Computed values

| compound | symmetry | theory | result |
|---|---|---|---|
| Cs-In-Pb compound CsIn$_{3}$Pb | Cmcm, #63 | r²SCAN | cell volume per atom 34 Å³/atom |
| inverse spinel In$_{2}$MgO$_{4}$ | P4$_{1}$22, #91 | r²SCAN | ρ 6.04 g/cc; decomposition energy ΔE$_{d}$ (compound minus competing phases) 27 meV per atom; crystal binding energy relative to isolated atoms 4.69 eV/atom |